Within r2SCAN+rVV10, orthorhombic La4AuO4I3 (#38) is found to have an electric field gradient V_zz at Au of -6.61 ×10²¹ V/m², an Au quadrupolar asymmetry parameter η_Q of 0.26, an Au quadrupolar coupling constant C_Q (absolute value) of 87.4 MHz and a frequency of the uppermost Au NQR line of 44.2 MHz.
Within r2SCAN meta-GGA, tetragonal Hf2Rh4Pt2B (#139) is found to have an electric field gradient V_zz at Hf of 0.39 ×10²¹ V/m², a Hf quadrupolar coupling constant C_Q (absolute value) of 31.7 MHz, a frequency of the uppermost Hf NQR line of 6.80 MHz and a Rh quadrupolar asymmetry parameter η_Q of 0.86.
Within r2SCAN+rVV10, monoclinic NaHgAlCl6 (#5) is found to have an electric field gradient V_zz at Hg of -60.1 ×10²¹ V/m² and a Hg quadrupolar asymmetry parameter η_Q of 0.00.
Within r2SCAN meta-GGA, rhombohedral SrAuAl4Ge2 (#166) is found to have an electric field gradient V_zz at Au of -7.92 ×10²¹ V/m² and an Au quadrupolar asymmetry parameter η_Q of 0.00.
Within r2SCAN meta-GGA, Mn3Pt4Au (Pmmm) is found to have an electric field gradient V_zz at Au of 8.12 ×10²¹ V/m², an Au quadrupolar asymmetry parameter η_Q of 0.55, an Au quadrupolar coupling constant C_Q (absolute value) of 107 MHz and a frequency of the uppermost Au NQR line of 56.3 MHz.
Within r2SCAN meta-GGA, SrMgPtGa2 (Imm2) is found to have an electric field gradient V_zz at Pt of 18.2 ×10²¹ V/m² and a Pt quadrupolar asymmetry parameter η_Q of 0.15.
Within r2SCAN meta-GGA, Sc4IrZn (F-43m) is found to have an electric field gradient V_zz at Ir of 23.9 ×10²¹ V/m², an Ir quadrupolar asymmetry parameter η_Q of 0.00, an Ir quadrupolar coupling constant C_Q (absolute value) of 472 MHz and a frequency of the uppermost Ir NQR line of 236 MHz.
Within r2SCAN meta-GGA, hexagonal YAu2Al (#194) is found to have an electric field gradient V_zz at Au of 4.11 ×10²¹ V/m², an Au quadrupolar asymmetry parameter η_Q of 0.00, an Au quadrupolar coupling constant C_Q (absolute value) of 54.4 MHz and a frequency of the uppermost Au NQR line of 27.2 MHz.
Within r2SCAN meta-GGA, orthorhombic Hf4Ni3Pt (#25) is found to have an electric field gradient V_zz at Pt of 35.5 ×10²¹ V/m² and a Pt quadrupolar asymmetry parameter η_Q of 0.28.
tetragonal La2AuGa (#123) was studied in r2SCAN meta-GGA, where its electric field gradient V_zz at Au equals 1.29 ×10²¹ V/m² and its Au quadrupolar asymmetry parameter η_Q equals 0.00.
tetragonal Ti2MnAu (#123) was studied in r2SCAN meta-GGA, where its electric field gradient V_zz at Au equals -16.4 ×10²¹ V/m², its Au quadrupolar asymmetry parameter η_Q equals 0.00, its Au quadrupolar coupling constant C_Q (absolute value) equals 216 MHz and its frequency of the uppermost Au NQR line equals 108 MHz.
Ti2Ta8Ir (C2/m) was studied in r2SCAN meta-GGA, where its electric field gradient V_zz at Ir equals 3.67 ×10²¹ V/m² and its Ir quadrupolar asymmetry parameter η_Q equals 0.25.
rhombohedral Ca2Pt6GaB (#166) was studied in r2SCAN meta-GGA, where its electric field gradient V_zz at Pt equals -24.5 ×10²¹ V/m² and its Pt quadrupolar asymmetry parameter η_Q equals 0.04.
trigonal YAgAu2Zn2 (#164) was studied in r2SCAN meta-GGA, where its electric field gradient V_zz at Au equals 18.7 ×10²¹ V/m² and its Au quadrupolar asymmetry parameter η_Q equals 0.00.
Within r2SCAN+rVV10, rhombohedral Ba8Pd3Cu (#166) is found to have an electric field gradient V_zz at Pd of -1.93 ×10²¹ V/m², a Pd quadrupolar asymmetry parameter η_Q of 0.62, a Pd quadrupolar coupling constant C_Q (absolute value) of 30.8 MHz, a frequency of the uppermost Pd NQR line of 8.69 MHz, an electric field gradient V_zz at Cu of -1.09 ×10²¹ V/m² and a Cu quadrupolar asymmetry parameter η_Q of 0.00.
Within r2SCAN meta-GGA, NpIr2B2C (I4/mmm) is found to have an electric field gradient V_zz at Ir of 41.8 ×10²¹ V/m², an Ir quadrupolar asymmetry parameter η_Q of 0.01, an Ir quadrupolar coupling constant C_Q (absolute value) of 824 MHz, a frequency of the uppermost Ir NQR line of 412 MHz and an electric field gradient V_zz at B of -1.16 ×10²¹ V/m².
Within r2SCAN meta-GGA, Mn6Rh5Pt (Immm) is found to have an electric field gradient V_zz at Pt of -2.93 ×10²¹ V/m² and a Pt quadrupolar asymmetry parameter η_Q of 0.46.
PtRh3Te8 (C2/m) was studied in r2SCAN+rVV10, where its electric field gradient V_zz at Pt equals 6.53 ×10²¹ V/m² and its Pt quadrupolar asymmetry parameter η_Q equals 0.25.
Within r2SCAN meta-GGA, orthorhombic LaPtGa (#62) is found to have an electric field gradient V_zz at Pt of 33.0 ×10²¹ V/m² and a Pt quadrupolar asymmetry parameter η_Q of 0.05.
Within r2SCAN meta-GGA, monoclinic Mg2PtGe2 (#12) is found to have an electric field gradient V_zz at Pt of 17.0 ×10²¹ V/m² and a Pt quadrupolar asymmetry parameter η_Q of 0.43.
Within r2SCAN meta-GGA, Ce3NiPt2In3 (P-62m) is found to have an electric field gradient V_zz at In of 1.96 ×10²¹ V/m², an In quadrupolar asymmetry parameter η_Q of 0.03, an In quadrupolar coupling constant C_Q (absolute value) of 36.6 MHz and a frequency of the uppermost In NQR line of 6.10 MHz.
Within r2SCAN meta-GGA, LuAu3Al7 (R-3c) is found to have an electric field gradient V_zz at Au of -6.01 ×10²¹ V/m² and an Au quadrupolar asymmetry parameter η_Q of 0.78.
Within r2SCAN meta-GGA, tetragonal Sr2PtGa4Ge3 (#115) is found to have an electric field gradient V_zz at Pt of -11.1 ×10²¹ V/m² and a Pt quadrupolar asymmetry parameter η_Q of 0.00.
rhombohedral RhIr(BO3)2 (#148) was studied in r2SCAN meta-GGA, where its electric field gradient V_zz at B equals 2.68 ×10²¹ V/m², its B quadrupolar coupling constant C_Q (absolute value) equals 2.63 MHz and its frequency of the uppermost B NQR line equals 1.32 MHz.